Relaxed structures from a DFT study of these cases:
- C on O's site with added H near the interface of amorphous Al2O3 on bixbyite In2O3(001)
- C on O's site near the interface of amorphous Al2O3 on bixbyite In2O3(001)

They can include metastable forms and reference structures, such as a clean host or a free molecule. Learned potentials proposed many of the starting structures, and made any amorphous part.

A periodic cell (Al44CIn48O137, charge +3, net moment 1 μB), relaxed in r2SCAN:
230
Lattice="10.1571 0 0 0 10.1571 0 0 0 26.5713" pbc="T T T"
O 6.508 4.014 0.131
O 2.003 4.535 0.274
O 3.899 9.479 0.345
In 0.092 5.014 0.945
In 2.708 7.764 0.883
In 0.233 9.811 1
In 7.909 2.697 1.06
In 7.594 7.757 1.069
In 5.321 0.585 1.208
In 2.739 2.785 1.209
In 5.336 5.414 1.201
O 9.337 1.224 2.042
O 1.196 6.41 2.123
O 6.326 9.104 2.098
O 4.231 4.043 2.296
O 4.012 6.791 2.306
O 8.815 4.137 2.427
O 9.078 8.64 2.435
O 1.73 9.14 2.381
O 6.802 6.334 2.474
O 3.712 1.322 2.563
O 6.544 1.742 2.616
O 1.49 3.571 2.739
In 7.85 0.106 3.248
In 2.667 5.249 3.246
In 10.004 2.648 3.559
In 0.489 7.75 3.586
In 5.535 7.774 3.575
In 4.963 2.645 3.749
In 2.685 0.091 3.922
In 7.867 5.248 3.95
O 4.032 8.691 4.748
O 8.779 1.244 4.809
O 1.32 1.609 4.753
O 6.504 3.716 4.762
O 9.147 6.797 4.79
O 6.814 9.211 4.825
O 1.772 6.294 4.866
O 3.718 4.094 5.049
O 9.293 4.016 5.212
O 6.363 6.501 5.161
O 1.271 9.055 5.196
O 4.091 1.33 5.321
In 2.554 2.657 6.047
In 7.861 2.686 6.081
In 5.318 4.999 6.094
In 7.786 7.795 6.143
In 0.135 0.443 6.152
In 0.185 5.573 6.186
In 2.696 7.705 6.155
In 5.243 9.934 6.152
O 6.444 1.341 7.083
O 1.388 4.033 7.232
O 9.191 9.107 7.172
O 4.098 6.264 7.266
O 6.83 4.223 7.439
O 1.704 1.285 7.54
O 8.737 6.358 7.533
O 3.623 9.11 7.518
O 9.106 1.732 7.629
O 1.318 6.83 7.634
O 6.399 8.737 7.592
In 7.768 0.106 8.381
In 6.081 2.713 8.649
In 2.562 5.354 8.559
C 3.888 3.216 8.725
In 4.866 7.802 8.745
In 0.461 2.715 8.772
In 9.901 7.766 8.76
In 2.477 10.15 8.982
In 7.763 5.321 9.098
O 3.665 2.342 9.529
O 9.035 3.648 9.849
O 6.382 6.851 9.858
O 1.265 8.702 9.912
O 8.699 9.22 9.947
O 6.671 1.212 9.952
O 3.601 6.516 9.991
O 1.581 4.171 10.058
O 1.3 1.339 10.331
O 6.37 4.083 10.273
O 9.152 6.453 10.342
O 4.01 9.398 10.264
In 7.771 2.731 11.344
In 5.215 5.619 11.309
In 7.707 7.793 11.337
In 0.084 10.005 11.344
In 0.05 4.931 11.38
In 2.667 7.893 11.373
In 5.194 0.489 11.461
In 2.469 2.708 11.535
O 4.051 4.037 12.109
O 6.269 9.106 12.28
O 9.155 1.389 12.374
O 1.204 6.48 12.352
O 6.385 1.827 12.635
O 6.769 6.347 12.616
O 8.69 4.134 12.669
O 4.017 6.904 12.687
O 9.079 8.777 12.665
O 1.662 9.25 12.668
O 3.601 1.326 12.756
O 1.247 3.724 12.853
In 2.695 5.331 13.417
In 7.667 0.122 13.499
In 4.901 2.76 13.901
In 0.379 7.746 13.864
In 9.919 2.737 14.017
In 5.491 7.726 14.005
In 7.827 5.323 14.209
In 2.525 0.073 14.342
O 3.749 4.229 14.787
O 8.88 7 14.881
O 6.96 8.951 14.922
O 4.144 9.061 14.978
O 1.036 1.43 15.09
O 6.677 3.572 15.098
O 8.655 1.148 15.204
O 5.794 1.222 15.165
O 6.047 6.116 15.273
O 2.14 6.326 15.254
O 9.289 4.191 15.376
O 1.081 8.943 15.446
Al 7.216 2.006 15.81
Al 7.999 8.086 15.998
Al 4.772 0.136 16.095
Al 10.132 0.182 16.135
O 3.331 1.181 16.215
Al 6.035 4.736 16.324
Al 3.047 4.912 16.303
O 1.571 3.879 16.405
Al 1.685 7.273 16.729
Al 1.91 2.111 16.755
Al 0.027 4.771 16.769
O 9.128 9.078 16.952
O 4.606 4.071 17.106
O 0.105 6.508 17.203
O 7.476 4.859 17.416
O 7.057 7.577 17.371
O 0.633 1.089 17.55
O 7.276 2.065 17.556
O 5.577 9.89 17.575
O 2.855 6.104 17.653
O 1.465 8.507 18.029
O 9.768 3.929 18.353
Al 7.594 6.305 18.434
Al 9.866 8.142 18.395
O 2.447 2.794 18.465
Al 8.006 3.438 18.46
Al 4.171 3.204 18.581
Al 5.857 8.289 18.592
Al 6.499 0.81 18.724
O 4.14 8.001 18.973
Al 0.76 0.71 19.299
O 5.001 1.805 19.37
Al 1.104 3.588 19.398
Al 3.411 6.243 19.408
O 6.199 6.591 19.41
Al 2.598 8.719 19.369
O 8.908 6.949 19.464
O 6.817 9.407 19.602
O 9.747 9.538 19.624
O 6.922 3.919 19.731
O 4.292 4.574 19.661
O 2.462 0.273 19.767
O 7.719 1.462 20.009
O 0.314 2.192 20.199
O 1.9 4.838 20.34
O 2.108 7.305 20.287
Al 5.947 5.316 20.615
Al 8.236 9.844 20.662
Al 3.944 1.016 20.775
Al 6.506 2.57 20.921
O 4.3 6.272 21.218
Al 8.58 6.786 21.271
Al 3.689 4.248 21.437
O 3.116 2.478 21.52
Al 9.3 2.277 21.603
Al 1.669 6.172 21.645
O 5.556 1.221 21.725
O 7.316 5.684 21.748
O 5.456 3.945 21.797
O 7.909 8.378 21.794
O 3.753 9.495 21.769
O 9.172 0.543 22.022
O 10.064 6.116 22.018
O 7.784 2.958 22.099
Al 4.007 7.726 22.196
O 0.185 3.384 22.553
Al 1.869 2.849 22.841
O 2.551 4.672 22.779
O 1.508 0.968 22.944
O 2.413 7.353 22.856
Al 6.948 4.238 23.074
Al 2.95 10.151 23.199
Al 6.953 8.3 23.326
Al 0.024 0.068 23.383
Al 9.965 4.955 23.411
Al 5.746 1.185 23.468
O 5.231 7.742 23.495
O 0.134 8.562 23.936
O 6.913 10.021 23.971
O 4.126 0.921 24.124
O 6.189 2.724 24.16
O 8.439 4.666 24.17
O 6.122 5.381 24.168
O 7.959 7.375 24.418
Al 1.772 7.705 24.52
O 1.732 3.116 24.632
O 0.862 5.863 24.587
O 2.509 9.352 24.66
O 9.525 1.039 24.782
Al 4.854 6.386 24.873
Al 2.369 4.852 25.119
Al 7.501 5.799 25.228
Al 7.947 0.349 25.348
O 4.153 4.611 25.393
O 3.156 6.824 25.433
Al 9.466 7.765 25.355
Al 0.508 2.228 25.558
Al 5.304 3.276 25.563
Al 3.253 0.47 25.736
O 6.045 6.751 26.28
O 0.887 8.061 26.32
O 8.629 9.139 26.282
O 4.255 2.014 26.439
O 1.624 1.16 26.543
O 6.98 1.164 26.512
O 9.637 3.224 26.533
O 8.804 6.338 26.513

A periodic cell (Al44CIn48O137, charge +3, net moment 1 μB), relaxed in r2SCAN:
230
Lattice="10.1571 0 0 0 10.1571 0 0 0 26.5713" pbc="T T T"
O 6.579 3.989 0.133
O 2.002 4.535 0.229
O 3.891 9.408 0.326
In 0.097 4.973 0.916
In 2.682 7.7 0.858
In 0.226 9.758 1.013
In 7.909 2.654 1.092
In 5.29 5.357 1.134
In 7.587 7.701 1.075
In 5.299 0.528 1.212
In 2.743 2.776 1.166
O 9.328 1.177 2.05
O 1.178 6.369 2.118
O 6.321 9.06 2.095
O 4.228 3.998 2.292
O 3.993 6.744 2.275
O 8.825 4.105 2.44
O 9.068 8.592 2.437
O 1.726 9.082 2.377
O 3.7 1.285 2.547
O 6.769 6.277 2.458
O 6.535 1.693 2.623
O 1.482 3.536 2.7
In 2.657 5.208 3.229
In 7.841 0.062 3.253
In 10.009 2.616 3.552
In 0.482 7.706 3.585
In 5.516 7.723 3.553
In 4.954 2.604 3.739
In 2.678 0.055 3.904
In 7.852 5.214 3.939
O 1.321 1.579 4.735
O 4.027 8.651 4.733
O 8.777 1.215 4.804
O 6.498 3.684 4.759
O 9.135 6.756 4.789
O 6.806 9.166 4.819
O 1.769 6.254 4.863
O 3.703 4.051 5.033
O 9.3 3.98 5.232
O 6.343 6.469 5.159
O 1.26 9.025 5.183
O 4.087 1.288 5.312
In 2.551 2.614 6.042
In 0.125 0.416 6.14
In 7.854 2.655 6.077
In 5.29 4.968 6.073
In 2.687 7.683 6.138
In 7.775 7.757 6.141
In 5.245 9.899 6.147
In 0.18 5.544 6.187
O 6.478 1.295 7.058
O 9.176 9.084 7.16
O 1.458 4.027 7.269
O 4.069 6.188 7.3
O 1.653 1.263 7.512
O 6.749 4.185 7.458
O 8.725 6.324 7.537
O 3.628 9.051 7.505
O 9.102 1.73 7.637
O 1.282 6.848 7.611
O 6.399 8.701 7.595
In 7.77 0.089 8.37
In 6.053 2.658 8.649
In 2.488 5.42 8.596
In 4.869 7.769 8.746
C 3.906 2.034 8.835
In 0.455 2.72 8.773
In 9.894 7.778 8.761
In 2.553 0.022 8.966
In 7.744 5.297 9.098
O 3.594 3.01 9.467
O 9.023 3.648 9.851
O 6.382 6.835 9.872
O 1.289 8.738 9.886
O 8.711 9.229 9.946
O 6.684 1.183 9.968
O 3.597 6.5 10.011
O 1.515 4.248 10.066
O 1.347 1.39 10.326
O 6.355 4.055 10.268
O 9.14 6.463 10.336
O 4.047 9.341 10.288
In 7.774 2.734 11.339
In 5.228 5.615 11.319
In 7.715 7.798 11.338
In 0.113 10.027 11.323
In 0.028 4.968 11.405
In 2.675 7.912 11.375
In 5.198 0.473 11.476
In 2.469 2.762 11.531
O 4.057 4.06 12.147
O 6.287 9.106 12.29
O 9.181 1.406 12.365
O 1.207 6.511 12.365
O 6.397 1.828 12.633
O 6.782 6.353 12.629
O 3.604 1.359 12.745
O 8.688 4.141 12.689
O 4.026 6.919 12.696
O 9.097 8.792 12.653
O 1.676 9.284 12.658
O 1.258 3.763 12.87
In 2.697 5.365 13.441
In 7.697 0.137 13.48
In 4.913 2.802 13.877
In 0.391 7.781 13.872
In 9.923 2.772 14.023
In 5.492 7.751 14.01
In 7.845 5.349 14.233
In 2.51 0.127 14.337
O 3.797 4.29 14.811
O 8.899 7.025 14.907
O 6.965 8.985 14.912
O 4.14 9.114 14.97
O 1.043 1.499 15.118
O 6.694 3.603 15.088
O 8.657 1.174 15.196
O 5.78 1.281 15.154
O 6.057 6.148 15.295
O 2.129 6.366 15.266
O 9.321 4.223 15.408
O 1.064 9.02 15.418
Al 7.219 2.033 15.802
Al 8 8.123 15.985
Al 4.758 0.202 16.075
Al 10.129 0.225 16.139
O 3.318 1.222 16.257
Al 6.028 4.742 16.318
Al 3.092 4.953 16.325
O 1.61 3.939 16.456
Al 1.9 2.158 16.795
Al 0.052 4.8 16.813
Al 1.736 7.295 16.756
O 9.121 9.108 16.947
O 4.62 4.079 17.148
O 0.163 6.533 17.261
O 7.484 4.878 17.403
O 7.047 7.619 17.357
O 7.302 2.106 17.548
O 5.634 9.974 17.515
O 0.608 1.133 17.569
O 3.021 6.214 17.625
O 1.449 8.576 17.988
O 9.789 3.974 18.413
Al 7.486 6.315 18.418
Al 9.845 8.152 18.368
O 2.419 2.834 18.527
Al 8.022 3.473 18.469
Al 5.87 8.413 18.494
Al 4.148 3.23 18.625
Al 6.513 0.865 18.711
O 4.178 8.205 18.936
O 5.964 6.513 19.25
Al 0.732 0.73 19.314
Al 3.779 6.412 19.335
Al 2.583 8.771 19.313
O 4.989 1.814 19.372
O 8.793 6.978 19.441
Al 1.103 3.599 19.513
O 6.828 9.431 19.568
O 9.74 9.53 19.636
O 6.891 3.935 19.712
O 4.209 4.589 19.721
O 2.43 0.294 19.781
O 7.703 1.478 19.997
O 2.18 7.261 20.115
O 0.283 2.19 20.24
Al 5.906 5.294 20.617
O 1.834 4.728 20.664
Al 8.217 9.88 20.661
Al 3.944 1.013 20.78
Al 6.513 2.575 20.923
O 4.379 6.352 21.203
Al 8.51 6.833 21.252
O 3.106 2.434 21.541
Al 3.64 4.225 21.523
Al 1.55 6.325 21.455
O 5.57 1.211 21.725
Al 9.347 2.297 21.685
O 7.262 5.727 21.701
O 5.454 3.931 21.792
O 7.859 8.416 21.789
O 3.741 9.482 21.765
O 9.15 0.555 22.04
O 10.004 6.169 21.965
O 7.81 2.998 22.078
Al 4.009 7.728 22.222
O 0.252 3.393 22.626
O 2.368 7.294 22.752
O 1.483 0.934 22.956
Al 1.937 2.799 22.954
Al 6.92 4.229 23.072
O 2.852 4.455 23.121
Al 2.932 10.136 23.187
Al 6.93 8.307 23.339
Al 0.002 0.037 23.391
Al 9.957 4.98 23.378
Al 5.723 1.172 23.473
O 5.214 7.753 23.529
O 0.122 8.525 23.915
O 6.891 10.015 23.986
O 4.099 0.903 24.119
O 8.423 4.682 24.125
O 6.178 2.714 24.154
O 6.096 5.371 24.155
O 7.948 7.365 24.401
O 0.887 5.829 24.521
Al 1.755 7.625 24.466
O 2.52 9.273 24.617
O 1.752 2.987 24.734
O 9.502 0.995 24.793
Al 4.869 6.39 24.889
Al 2.453 4.771 25.04
Al 7.492 5.783 25.22
O 3.156 6.765 25.35
Al 7.926 0.32 25.368
Al 9.454 7.747 25.35
Al 0.488 2.153 25.6
Al 5.354 3.219 25.615
O 4.243 4.604 25.626
Al 3.233 0.404 25.73
O 6.068 6.744 26.273
O 0.883 8.013 26.294
O 8.617 9.107 26.291
O 4.258 1.953 26.439
O 6.951 1.147 26.513
O 9.624 3.171 26.55
O 8.809 6.309 26.488
O 1.607 1.067 26.567

A periodic cell (Al44CIn48O137, charge +3, net moment 1 μB), relaxed in r2SCAN:
230
Lattice="10.1571 0 0 0 10.1571 0 0 0 26.5713" pbc="T T T"
O 6.601 4.04 0.095
O 1.992 4.515 0.246
O 3.898 9.438 0.308
In 0.081 5.036 0.838
In 2.691 7.743 0.843
In 0.228 9.781 1.006
In 7.926 2.696 1.067
In 5.297 5.396 1.114
In 7.573 7.738 1.058
In 5.305 0.565 1.185
In 2.748 2.779 1.185
O 9.354 1.215 2.047
O 1.181 6.373 2.092
O 6.313 9.097 2.083
O 4.248 4.024 2.242
O 3.997 6.79 2.265
O 8.874 4.151 2.406
O 6.769 6.315 2.441
O 9.066 8.623 2.417
O 1.732 9.112 2.38
O 3.72 1.302 2.538
O 6.556 1.743 2.574
O 1.609 3.466 2.861
In 7.83 0.097 3.216
In 2.679 5.259 3.204
In 10.016 2.659 3.555
In 0.481 7.713 3.558
In 5.506 7.772 3.553
In 5.006 2.664 3.694
In 2.691 0.099 3.913
In 7.868 5.253 3.906
O 8.732 1.275 4.759
O 6.533 3.729 4.751
O 1.76 6.295 4.85
O 9.12 6.805 4.777
O 4.028 8.716 4.76
O 6.801 9.23 4.813
O 1.308 1.577 4.903
O 3.783 4.216 4.946
O 6.346 6.522 5.129
O 9.308 4.018 5.203
O 1.245 9.041 5.161
O 4.116 1.394 5.264
In 2.592 2.834 5.877
In 10.145 0.339 6.019
In 7.881 2.72 6.104
In 5.349 5.027 6.091
In 2.685 7.719 6.144
In 7.731 7.788 6.144
In 5.249 9.998 6.143
In 0.159 5.597 6.173
O 6.525 1.376 7.101
O 1.407 4.032 7.224
O 9.123 9.088 7.172
O 4.079 6.26 7.278
O 6.81 4.221 7.461
O 8.708 6.355 7.529
O 3.534 9.165 7.535
O 9.338 1.681 7.559
O 1.282 6.859 7.614
O 6.338 8.77 7.589
O 2.932 1.911 7.914
In 7.757 0.13 8.403
In 2.518 5.424 8.555
C 3.851 2.273 8.712
In 5.951 2.776 8.684
In 0.434 2.808 8.802
In 4.85 7.803 8.768
In 9.866 7.765 8.77
In 7.745 5.337 9.116
In 2.487 10.064 9.123
O 6.733 1.267 9.939
O 3.814 1.759 9.894
O 9.046 3.693 9.872
O 6.377 6.859 9.872
O 8.679 9.209 9.947
O 1.671 4.133 10.028
O 3.597 6.463 10.013
O 1.236 8.63 9.976
O 1.201 1.313 10.201
O 6.381 4.101 10.3
O 4.04 9.236 10.331
O 9.154 6.449 10.358
In 7.769 2.736 11.346
In 5.217 5.609 11.334
In 0.052 9.992 11.349
In 5.195 0.497 11.42
In 0.063 4.93 11.394
In 2.669 7.845 11.428
In 7.694 7.79 11.356
In 2.509 2.674 11.501
O 4.056 4.025 12.142
O 6.263 9.119 12.282
O 9.159 1.394 12.378
O 1.201 6.456 12.39
O 6.378 1.827 12.624
O 6.77 6.349 12.642
O 8.7 4.135 12.689
O 4.018 6.871 12.73
O 9.066 8.771 12.684
O 1.65 9.257 12.67
O 3.59 1.311 12.779
O 1.26 3.688 12.814
In 2.688 5.297 13.444
In 7.652 0.139 13.491
In 4.902 2.773 13.879
In 0.38 7.756 13.882
In 9.92 2.748 14.021
In 5.479 7.737 14.021
In 7.841 5.332 14.231
In 2.511 0.103 14.339
O 3.785 4.251 14.822
O 8.893 7.003 14.921
O 6.953 8.965 14.915
O 4.13 9.088 14.997
O 1.04 1.471 15.121
O 6.691 3.587 15.093
O 8.654 1.159 15.203
O 5.789 1.256 15.153
O 6.051 6.133 15.299
O 2.124 6.34 15.262
O 9.327 4.208 15.404
O 1.076 8.979 15.441
Al 7.22 2.021 15.807
Al 7.995 8.111 15.987
Al 4.755 0.19 16.081
Al 10.13 0.21 16.144
O 3.322 1.216 16.264
Al 6.027 4.73 16.319
Al 3.085 4.952 16.326
O 1.608 3.928 16.459
Al 1.728 7.311 16.734
Al 1.9 2.148 16.795
Al 0.053 4.797 16.808
O 9.118 9.098 16.949
O 4.617 4.08 17.152
O 0.164 6.531 17.261
O 7.485 4.874 17.402
O 7.043 7.615 17.361
O 5.633 9.97 17.521
O 0.605 1.126 17.572
O 7.299 2.103 17.552
O 3.016 6.221 17.62
O 1.445 8.573 17.996
O 9.786 3.973 18.412
Al 7.485 6.31 18.418
Al 9.845 8.143 18.37
O 2.416 2.829 18.531
Al 8.022 3.471 18.467
Al 5.869 8.411 18.498
Al 4.143 3.228 18.623
Al 6.51 0.864 18.713
O 4.177 8.204 18.943
Al 0.728 0.727 19.315
Al 3.771 6.411 19.327
O 5.964 6.514 19.253
Al 2.581 8.771 19.314
O 4.988 1.816 19.371
O 8.791 6.972 19.444
Al 1.099 3.598 19.508
O 6.825 9.431 19.572
O 9.737 9.527 19.639
O 6.891 3.937 19.711
O 4.203 4.591 19.717
O 2.427 0.295 19.782
O 7.701 1.478 19.999
O 2.18 7.264 20.124
O 0.28 2.191 20.241
Al 5.902 5.294 20.611
O 1.825 4.729 20.661
Al 8.215 9.882 20.659
Al 3.938 1.018 20.773
Al 6.51 2.578 20.919
O 4.371 6.346 21.205
Al 8.507 6.834 21.253
O 3.105 2.442 21.537
Al 3.637 4.236 21.517
Al 1.547 6.324 21.457
O 5.564 1.215 21.721
Al 9.341 2.301 21.683
O 7.257 5.728 21.7
O 5.45 3.934 21.788
O 7.855 8.418 21.788
O 3.736 9.485 21.761
O 9.145 0.559 22.04
O 10.001 6.173 21.974
O 7.806 3.003 22.077
Al 3.998 7.731 22.209
O 0.245 3.394 22.633
O 2.362 7.296 22.759
O 1.483 0.94 22.945
Al 1.936 2.806 22.943
Al 6.913 4.244 23.06
O 2.844 4.467 23.114
Al 2.93 10.139 23.181
Al 6.918 8.322 23.33
Al 0.005 0.045 23.383
Al 9.952 4.982 23.382
Al 5.717 1.188 23.466
O 5.202 7.768 23.52
O 0.118 8.531 23.907
O 6.885 10.031 23.979
O 4.095 0.912 24.11
O 6.172 2.729 24.146
O 8.413 4.698 24.122
O 6.08 5.384 24.144
O 7.934 7.381 24.393
O 0.884 5.818 24.54
Al 1.749 7.637 24.469
O 2.507 9.29 24.617
O 1.769 2.986 24.727
O 9.511 1.006 24.785
Al 4.856 6.413 24.875
Al 2.45 4.764 25.043
Al 7.473 5.794 25.211
Al 7.926 0.347 25.35
Al 9.436 7.775 25.337
O 3.148 6.787 25.361
Al 0.497 2.164 25.59
Al 5.356 3.251 25.602
O 4.234 4.627 25.62
Al 3.231 0.431 25.716
O 6.057 6.779 26.254
O 0.869 8.027 26.293
O 8.608 9.134 26.279
O 4.262 1.981 26.424
O 6.964 1.184 26.497
O 9.632 3.2 26.518
O 8.792 6.341 26.471
O 1.61 1.084 26.567

A periodic cell (Al44CIn48O137, charge +4), relaxed in r2SCAN:
230
Lattice="10.1571 0 0 0 10.1571 0 0 0 26.5713" pbc="T T T"
O 6.528 4.052 0.119
O 1.991 4.535 0.312
O 3.898 9.504 0.334
In 0.064 5.078 0.859
In 2.709 7.805 0.865
In 7.924 2.731 1.042
In 7.563 7.79 1.045
In 0.224 9.838 0.987
In 5.32 0.619 1.175
In 2.733 2.788 1.22
In 5.314 5.442 1.164
O 9.357 1.26 2.059
O 1.173 6.404 2.113
O 6.305 9.137 2.087
O 4.234 4.074 2.275
O 3.995 6.829 2.3
O 8.86 4.18 2.409
O 9.056 8.672 2.42
O 1.72 9.169 2.386
O 6.779 6.367 2.454
O 3.719 1.338 2.55
O 6.549 1.787 2.576
O 1.605 3.485 2.904
In 7.818 0.139 3.205
In 2.663 5.286 3.221
In 0.468 7.76 3.544
In 9.998 2.7 3.573
In 5.511 7.816 3.561
In 4.989 2.688 3.705
In 2.68 0.145 3.917
In 7.864 5.285 3.907
O 6.52 3.753 4.748
O 8.696 1.32 4.765
O 9.118 6.845 4.777
O 4.022 8.757 4.755
O 6.799 9.264 4.823
O 1.288 1.618 4.95
O 1.761 6.336 4.858
O 3.757 4.212 5.022
O 6.353 6.546 5.133
O 9.266 4.052 5.22
O 1.232 9.082 5.159
O 4.106 1.402 5.27
In 10.103 0.362 5.988
In 2.609 2.803 5.97
In 7.84 2.745 6.13
In 5.369 5.035 6.081
In 2.68 7.778 6.122
In 7.728 7.818 6.145
In 0.145 5.635 6.157
In 5.237 10.014 6.159
O 6.467 1.405 7.123
O 1.34 4.11 7.228
O 4.129 6.327 7.223
O 9.127 9.115 7.167
O 6.772 4.196 7.488
O 8.711 6.381 7.534
O 3.559 9.165 7.535
O 9.314 1.691 7.559
O 1.289 6.899 7.596
O 6.352 8.786 7.598
O 2.752 1.899 7.96
In 7.743 0.162 8.397
In 2.602 5.463 8.401
In 0.538 2.718 8.739
In 5.735 2.767 8.688
In 4.864 7.808 8.769
In 9.882 7.802 8.764
C 3.51 2.619 8.915
In 7.772 5.312 9.089
In 2.604 10.141 9.144
O 2.703 3.602 9.507
O 6.732 1.302 9.909
O 3.828 1.694 9.941
O 9.314 3.764 9.897
O 6.361 6.815 9.854
O 1.276 8.695 9.918
O 8.673 9.22 9.93
O 3.541 6.421 9.979
O 1.187 1.33 10.255
O 6.471 4.07 10.275
O 9.141 6.479 10.346
O 4.09 9.178 10.34
In 7.793 2.684 11.303
In 5.235 5.56 11.318
In 7.668 7.802 11.338
In 0.065 9.98 11.341
In 5.217 0.495 11.405
In 2.674 7.839 11.395
In 10.066 5.008 11.528
In 2.597 2.546 11.571
O 4.097 3.99 12.157
O 6.266 9.11 12.277
O 9.156 1.374 12.368
O 1.201 6.444 12.373
O 6.395 1.81 12.62
O 1.235 3.689 12.628
O 6.779 6.332 12.618
O 8.623 4.085 12.7
O 4.025 6.842 12.685
O 9.069 8.76 12.658
O 1.662 9.226 12.657
O 3.643 1.233 12.845
In 2.715 5.278 13.417
In 7.642 0.117 13.508
In 4.93 2.72 13.933
In 0.369 7.752 13.878
In 9.93 2.706 13.993
In 5.483 7.704 14.014
In 7.798 5.305 14.244
In 2.537 0.036 14.363
O 3.679 4.126 14.796
O 8.876 6.98 14.88
O 6.965 8.917 14.915
O 4.146 9.014 15.01
O 1.054 1.436 15.072
O 6.681 3.544 15.127
O 8.668 1.134 15.201
O 5.82 1.179 15.171
O 2.155 6.304 15.248
O 9.323 4.186 15.334
O 6.005 6.067 15.269
O 1.073 8.949 15.437
Al 7.23 1.978 15.827
Al 8.01 8.077 16.003
Al 4.779 0.106 16.107
Al 10.133 0.18 16.134
O 3.339 1.153 16.224
Al 3.044 4.882 16.309
O 1.562 3.864 16.419
Al 6.043 4.713 16.355
Al 1.696 7.233 16.742
Al 1.923 2.1 16.757
Al 0.02 4.752 16.767
O 9.133 9.072 16.953
O 4.603 4.053 17.107
O 0.104 6.489 17.194
O 7.499 4.842 17.417
O 7.063 7.553 17.363
O 0.64 1.082 17.544
O 7.286 2.048 17.566
O 5.591 9.873 17.581
O 2.857 6.08 17.657
O 1.472 8.487 18.02
O 9.771 3.916 18.355
Al 7.612 6.292 18.437
Al 9.873 8.143 18.398
O 2.452 2.784 18.47
Al 8.017 3.415 18.479
Al 4.173 3.194 18.59
Al 5.869 8.275 18.593
Al 6.503 0.798 18.732
O 4.147 7.988 18.968
Al 0.768 0.714 19.299
O 5.005 1.794 19.368
Al 1.111 3.586 19.398
Al 3.419 6.238 19.411
O 6.211 6.582 19.407
Al 2.605 8.714 19.36
O 8.921 6.947 19.466
O 6.831 9.396 19.604
O 9.758 9.54 19.622
O 6.924 3.917 19.733
O 4.297 4.569 19.662
O 2.467 0.268 19.76
O 7.724 1.462 20.009
O 0.32 2.194 20.206
O 1.903 4.835 20.345
O 2.119 7.305 20.291
Al 5.952 5.314 20.615
Al 8.246 9.845 20.661
Al 3.945 1.015 20.771
Al 6.512 2.569 20.925
O 4.306 6.269 21.218
Al 8.584 6.789 21.274
Al 3.695 4.248 21.439
O 3.121 2.478 21.521
Al 9.309 2.282 21.613
Al 1.67 6.17 21.643
O 5.558 1.222 21.723
O 5.461 3.945 21.799
O 7.319 5.686 21.751
O 7.915 8.382 21.794
O 3.752 9.498 21.768
O 9.177 0.546 22.023
O 10.068 6.118 22.029
O 7.79 2.961 22.104
Al 4 7.728 22.184
O 0.19 3.383 22.578
Al 1.882 2.857 22.848
O 2.561 4.673 22.788
O 2.412 7.35 22.86
O 1.512 0.977 22.95
Al 6.945 4.247 23.067
Al 2.952 10.153 23.196
Al 6.945 8.317 23.314
Al 0.031 0.073 23.379
Al 9.963 4.958 23.418
Al 5.74 1.198 23.464
O 5.223 7.756 23.49
O 0.133 8.566 23.934
O 6.908 10.036 23.966
O 4.123 0.929 24.123
O 6.185 2.735 24.161
O 8.43 4.682 24.172
O 6.101 5.386 24.165
O 7.945 7.393 24.411
Al 1.766 7.713 24.516
O 1.76 3.121 24.648
O 0.858 5.852 24.616
O 2.5 9.361 24.661
O 9.532 1.048 24.779
Al 4.846 6.419 24.86
Al 2.373 4.856 25.144
Al 7.483 5.815 25.215
Al 7.946 0.375 25.331
Al 9.448 7.793 25.345
O 4.157 4.641 25.449
O 3.145 6.839 25.44
Al 0.515 2.238 25.547
Al 5.314 3.303 25.562
Al 3.247 0.491 25.723
O 6.033 6.789 26.266
O 0.871 8.074 26.328
O 8.619 9.164 26.275
O 4.255 2.039 26.433
O 1.621 1.173 26.549
O 6.995 1.191 26.506
O 9.646 3.243 26.516
O 8.78 6.371 26.499
